Q: What does DFT-r2SCAN give for the (011) face of YbCeS₃ (Cmcm) (S termination above S, S and Ce₂Yb₂)?
A: The local magnetic moment of the topmost Ce atoms is 0.59 Bohr magnetons and the local magnetic moment of the topmost Yb atoms is 0.57 Bohr magnetons.

Task: estimate the DFT-r2SCAN result for the (110) face of Al₂Eu₃P₄ (C2/c) (Eu termination above P).
Answer: local magnetic moment of the topmost Eu atoms 6.87 Bohr magnetons

Task: estimate the r2SCAN+U result for the (101̄1) face of FeCuO₃ (R3̄) (O termination above Cu, O and Fe).
Answer: local magnetic moment of the topmost Cu atoms 0.57 Bohr magnetons and local magnetic moment of the topmost Fe atoms 3.09 Bohr magnetons

Q: What does DFT-r2SCAN give for the (100) face of AlCo₆Fe₅ (Immm) (AlCo6Fe5 termination above AlCo6Fe5)?
A: The local magnetic moment of the topmost Fe atoms is 3.11 Bohr magnetons and the local magnetic moment of the topmost Co atoms is 1.84 Bohr magnetons.

Task: estimate the DFT-r2SCAN result for the (010) face of FeSc₂Si₂ (C2/m) (FeSc2Si2 termination above FeSc2Si2).
Answer: local magnetic moment of the topmost Fe atoms 2.49 Bohr magnetons

Q: What does DFT-r2SCAN give for the (001) face of VCuLiO₄ (Imma) (a half-occupied layer of Li termination above 2 O)?
A: The local magnetic moment of the topmost Cu atoms is 0.66 Bohr magnetons.

Task: estimate the DFT-r2SCAN result for the (010) surface of GdNbO4 (C2/c) (ending in 2 O over Gd).
Answer: local magnetic moment of the topmost Gd atoms 6.85 Bohr magnetons

Q: What does r2SCAN+U give for the (331) surface of CoF2 (Fm-3m) (ending in half a plane of F over half a plane of Co, half a plane of F and F)?
A: The local magnetic moment of the topmost Co atoms is 2.62 Bohr magnetons.

Q: What does DFT-r2SCAN give for the (010) face of Al₆Fe₅Mn (Cmmm) (Fe₂Al₂ termination above MnFeAl₂)?
A: The local magnetic moment of the topmost Fe atoms is 2.72 Bohr magnetons and the local magnetic moment of the topmost Mn atoms is 3.19 Bohr magnetons.

Task: estimate the DFT-r2SCAN result for the (101̄2) face of TlZnGd (P6₃/mmc) (ZnTl termination above 2 Gd).
Answer: local magnetic moment of the topmost Gd atoms 7.20 Bohr magnetons

Q: What does r2SCAN+U give for the (010) surface of RbFeP2O7 (P21/c) (ending in half a plane of O over O, O, O, FePO, P, Rb, O, O, O, O, Rb, P, FePO, O, O, O and 2 O)?
A: The local magnetic moment of the topmost Fe atoms is 3.80 Bohr magnetons.

Q: What does DFT-r2SCAN give for the (0001) face of MnSr₃N₃ (P6₃/m) (MnSr3N3 termination above MnSr3N3)?
A: The local magnetic moment of the topmost Mn atoms is 0.21 Bohr magnetons.

Task: estimate the DFT-r2SCAN result for the (110) face of Al₂Co₃B₂ (Cmmm) (a half-occupied layer of Co termination above Co and B).
Answer: local magnetic moment of the topmost Co atoms 1.60 Bohr magnetons

Q: What does r2SCAN+U give for the (011) face of Ce₂NCl₃ (Ibam) (Ce termination above Cl)?
A: The local magnetic moment of the topmost Ce atoms is 0.91 Bohr magnetons.

Q: What does r2SCAN+U give for the (100) surface of SrCaCoF7 (Pnma) (ending in F over CaF4)?
A: The local magnetic moment of the topmost Co atoms is 3.00 Bohr magnetons.

Task: estimate the r2SCAN+U result for the (001) surface of BaCoP2O7 (P-1) (ending in BaO over PO2).
Answer: local magnetic moment of the topmost Co atoms 2.57 Bohr magnetons